{"formula": "TlCeBr4", "sg": "C2/c", "xc": "r2SCAN+U", "nearest neighbours (Ce–Br) [Å]": 2.84, "nearest neighbours (Tl–Br) [Å]": 3.27}
{"formula": "Sc3FeGe3", "sg": "C2/m", "xc": "r2SCAN meta-GGA", "nearest neighbours (Fe–Ge) [Å]": 2.34, "nearest neighbours (Ge–Ge) [Å]": 2.60, "nearest neighbours (Sc–Ge) [Å]": 2.75}
{"formula": "CaPH", "sg": "P21/m", "xc": "r2SCAN meta-GGA", "nearest neighbours (P–H) [Å]": 1.44, "nearest neighbours (Ca–H) [Å]": 2.55}
{"formula": "La2Au4Ga3Al", "sg": "P-4m2", "xc": "r2SCAN meta-GGA", "nearest neighbours (Au–Ga) [Å]": 2.53, "nearest neighbours (Au–Al) [Å]": 2.60, "nearest neighbours (La–Ga) [Å]": 3.37}
{"formula": "C18H14FNO4", "sg": "P2_1", "xc": "r2SCAN+rVV10", "nearest neighbours (C–H) [Å]": 1.08, "nearest neighbours (C–O) [Å]": 1.22, "nearest neighbours (C–F) [Å]": 1.36, "nearest neighbours (C–C) [Å]": 1.37, "nearest neighbours (C–N) [Å]": 1.40}
{"formula": "KHfSe2F", "sg": "P2_1/m", "xc": "r2SCAN+rVV10", "nearest neighbours (Hf–F) [Å]": 1.97, "nearest neighbours (K–F) [Å]": 2.57, "nearest neighbours (Hf–Se) [Å]": 2.62}
{"formula": "SrLa2Ag3", "sg": "P4/mmm", "xc": "r2SCAN meta-GGA", "nearest neighbours (La–Ag) [Å]": 3.24, "nearest neighbours (Sr–Ag) [Å]": 3.44}
{"formula": "Cs5BaBr6", "sg": "C2/m", "xc": "r2SCAN+rVV10", "nearest neighbours (Ba–Br) [Å]": 3.27, "nearest neighbours (Cs–Br) [Å]": 3.58}
{"formula": "BaGe2Br6", "sg": "C2/m", "xc": "r2SCAN+rVV10", "nearest neighbours (Ge–Br) [Å]": 2.49, "nearest neighbours (Ba–Br) [Å]": 3.27}
{"formula": "MgPd3B", "sg": "P4/mbm", "xc": "r2SCAN meta-GGA", "nearest neighbours (Pd–B) [Å]": 2.07, "nearest neighbours (Mg–Pd) [Å]": 2.68}
{"formula": "Ba2Sr3InAl5", "sg": "P-6m2", "xc": "r2SCAN meta-GGA", "nearest neighbours (Al–Al) [Å]": 2.71, "nearest neighbours (Sr–Al) [Å]": 3.43, "nearest neighbours (Sr–In) [Å]": 3.43, "nearest neighbours (Ba–Al) [Å]": 3.67}
{"formula": "K6Na3AlSb4", "sg": "P6_3/mmc", "xc": "r2SCAN+rVV10", "nearest neighbours (Al–Sb) [Å]": 2.61, "nearest neighbours (Na–Sb) [Å]": 3.31, "nearest neighbours (K–Na) [Å]": 3.44}
{"formula": "Ag2FeF6", "sg": "P42/mnm", "xc": "r2SCAN+U", "nearest neighbours (Fe–F) [Å]": 1.90, "nearest neighbours (Ag–F) [Å]": 2.21}
{"formula": "ScHf5Zn6", "sg": "Immm", "xc": "r2SCAN meta-GGA", "nearest neighbours (Sc–Zn) [Å]": 2.82, "nearest neighbours (Hf–Zn) [Å]": 2.84}
{"formula": "K2BaRuO4", "sg": "I-4m2", "xc": "r2SCAN meta-GGA", "nearest neighbours (Ru–O) [Å]": 1.88, "nearest neighbours (K–O) [Å]": 2.56, "nearest neighbours (Ba–O) [Å]": 2.86}
{"formula": "BaZn3Al2", "sg": "Cmcm", "xc": "r2SCAN meta-GGA", "nearest neighbours (Zn–Zn) [Å]": 2.58, "nearest neighbours (Zn–Al) [Å]": 2.59, "nearest neighbours (Ba–Zn) [Å]": 3.43}
{"formula": "Ca2Cu2Al", "sg": "Immm", "xc": "r2SCAN meta-GGA", "nearest neighbours (Cu–Al) [Å]": 2.54, "nearest neighbours (Ca–Cu) [Å]": 3.08}
{"formula": "Ta5NbW4", "sg": "P4/mmm", "xc": "r2SCAN meta-GGA", "nearest neighbours (Ta–W) [Å]": 2.78, "nearest neighbours (Ta–Nb) [Å]": 2.86}
{"formula": "TaWFe4", "sg": "F-43m", "xc": "r2SCAN meta-GGA", "nearest neighbours (Fe–Fe) [Å]": 2.40, "nearest neighbours (Ta–Fe) [Å]": 2.82, "nearest neighbours (W–Fe) [Å]": 2.82}
{"formula": "Y4SbAs2Se", "sg": "P2/m", "xc": "r2SCAN+rVV10", "nearest neighbours (Y–As) [Å]": 2.88, "nearest neighbours (Y–Se) [Å]": 2.99, "nearest neighbours (Y–Sb) [Å]": 3.01}
{"formula": "TiPt2", "sg": "Immm", "xc": "r2SCAN meta-GGA", "nearest neighbours (Ti–Pt) [Å]": 2.72}
{"formula": "LaFe4Si4", "sg": "I4/m", "xc": "r2SCAN meta-GGA", "nearest neighbours (Fe–Si) [Å]": 2.30, "nearest neighbours (La–Si) [Å]": 3.16}
{"formula": "CaPuCl6", "sg": "R-3", "xc": "r2SCAN+rVV10", "nearest neighbours (Pu–Cl) [Å]": 2.60, "nearest neighbours (Ca–Cl) [Å]": 2.73}
{"formula": "Sc4ZrPt5", "sg": "P4/mmm", "xc": "r2SCAN meta-GGA", "nearest neighbours (Sc–Pt) [Å]": 2.83, "nearest neighbours (Zr–Pt) [Å]": 2.89}
{"formula": "LaFeO2(O2)", "sg": "P-1", "xc": "r2SCAN+U", "nearest neighbours (O–O) [Å]": 1.47, "nearest neighbours (Fe–O) [Å]": 1.83, "nearest neighbours (La–O) [Å]": 2.44}
{"formula": "Np4Ru7Ge6", "sg": "Im-3m", "xc": "r2SCAN meta-GGA", "nearest neighbours (Ru–Ge) [Å]": 2.59, "nearest neighbours (Np–Ru) [Å]": 2.94}
{"formula": "LuPtGe", "sg": "Pnma", "xc": "r2SCAN meta-GGA", "nearest neighbours (Pt–Ge) [Å]": 2.52, "nearest neighbours (Lu–Pt) [Å]": 2.95}
{"formula": "NaRa2AmO6", "sg": "Fm-3m", "xc": "r2SCAN meta-GGA", "nearest neighbours (Am–O) [Å]": 1.98, "nearest neighbours (Na–O) [Å]": 2.33, "nearest neighbours (Ra–O) [Å]": 3.05}
{"formula": "Fe3Sb", "sg": "Fm-3m", "xc": "r2SCAN meta-GGA", "nearest neighbours (Fe–Fe) [Å]": 2.60, "nearest neighbours (Fe–Sb) [Å]": 2.60}
{"formula": "LaPd4Ga6", "sg": "P-6m2", "xc": "r2SCAN meta-GGA", "nearest neighbours (Pd–Ga) [Å]": 2.55, "nearest neighbours (La–Ga) [Å]": 3.27}
{"formula": "Mn3Fe", "sg": "P4/mmm", "xc": "r2SCAN meta-GGA", "nearest neighbours (Mn–Fe) [Å]": 2.63, "nearest neighbours (Mn–Mn) [Å]": 2.69}
{"formula": "Y3Rh2Au3", "sg": "P-62m", "xc": "r2SCAN meta-GGA", "nearest neighbours (Rh–Au) [Å]": 2.84, "nearest neighbours (Y–Rh) [Å]": 2.86}